DFT results

VRh5 [Cmmm], (010) surface, 22.5 Å film by PBEsol => DOS near EF (about ±0.2 eV) 0.904 states/eV per atom
TiZrC2 [R-3m], (11-20) surface plane, 6.4 Å film by r2SCAN => DOS near EF (about ±0.2 eV) 0.169 states/eV per atom
IrAsTe, film with its surfaces parallel to the (010) planes, about 12 Å thick by GW (G0W0 from PBE) => computed direct gap Eg,dir 1.129 eV
YCa8 [I4/mmm] by HSE06 (remark: doubtful: it includes the strain energy of another functional's geometry) => E_form 0.05 eV/atom
PdIrLa2 [Fm-3m] by r2SCAN => DOS near EF (about ±0.4 eV) 0.557 states/eV per atom
Sc3Y2 [I4/mmm], (110) surface plane, 7.1 Å film by PBEsol => work function φ 3.04 eV
Al12Co [Im-3], (001) surface plane, 3.7 Å film by HSE06 => computed bandgap 0.00 eV
Ni5Ge [Cmmm], (010) surface plane, 15.5 Å film by HSE06 (remark: doubtful: the cells may be in different spin or electronic states, so their differences needn't come from the stated change) => DOS near EF (about ±0.2 eV) 0.300 states/eV per atom, electron spin polarization in an energy window around EF -13.82 %, largest single-site spin moment (m_max) 0.884 Bohr magnetons
FeTeO3F [P21/c] by PBEsol+DMFT (remark: not the ground state) => largest lasting magnetic moment of any d shell in the paramagnetic regime 4.741 Bohr magnetons, maximum equal-time d-shell moment 4.766 Bohr magnetons
Cs2TeOF4 [Cmcm], Bi substituting for Te, 1 in 4 by HSE06 => computed widest gap in the density of states around EF 3.310 eV, computed energy of the lowest unoccupied state relative to the highest occupied state 3.110 eV, total spin magnetic moment of the cell 1 Bohr magnetons, largest single-site spin moment (m_max) 0.893 Bohr magnetons
AgHg2BS4 [Pmn21], Au substituting for Hg, 1 in 8 by PBEsol => substitution energy 0.87 eV
K2SBr6 [Fm-3m] by WC => volume 29.4 Å^3/atom
CdHg2SSe2 [Cmc21], (100) surface, 12.8 Å film by HSE06 => surface energy γ 0.13 J/m^2
PdRuYLa [F-43m], (110) surface plane, 4.9 Å film by r2SCAN => work function φ 2.98 eV
Zr4CS [P2/m] by r2SCAN => unit-cell edge length a 5.470 Å, cell length b 3.408 Å, c-axis lattice parameter 6.064 Å, ρ 6.009 g/cm^3, average nearest-neighbor distance 2.361 Å, average distance between S and its 6 nearest neighbours 2.543 Å
In3MgLa3Sr [R3m] by mBEEF => DOS near EF (about ±0.4 eV) 0.671 states/eV per atom
Cu3Sn [P63/mmc], Be substituting for Sn, 1 in 6 by r2SCAN => unit-cell edge length a 5.421 Å, c-axis lattice parameter 4.254 Å, ⟨d⟩ from the doped site to its 12 NNs 2.564 Å, change in cell volume per atom -3.596 %
SnTi2 [P63/mmc], substitutional antimony impurity at the tin site (Sb_Sn), 25% Sb by r2SCAN => DOS near EF (about ±0.4 eV) 0.908 states/eV per atom
InBNP [Cm] by PBEsol => lowest Γ-point phonon frequency excluding acoustic modes (imaginary reported as negative) 64.20 cm^-1
Al4InAs3Sb2 [Cm], (010) surface plane, 4.2 Å film by rVV10 => electron affinity χ 3.75 eV
Ir3Ru [P4/mmm], (110) surface plane, 7.6 Å film by mBEEF (remark: doubtful: it includes the strain energy of another functional's geometry) => surface energy γ 3.30 J/m^2
ZrCrCN [R3m], neutral zirconium vacancy (V_Zr), 28-atom cell, from the pure elements by r2SCAN (remark: not the ground state) => defect formation enthalpy ΔHf 6.66 eV
In3Te4 [R-3m] by r2SCAN+rVV10 => unit-cell edge length a 4.286 Å, c-axis lattice parameter 40.82 Å [measured: a = 4.27, c = 40.9 Å (hR7)]
Al3Ga2PtSc3 [P-62m], substitutional zirconium impurity at the scandium site (Zr_Sc), 1 in 9 by MS1 => DOS near EF (about ±0.4 eV) 0.294 states/eV per atom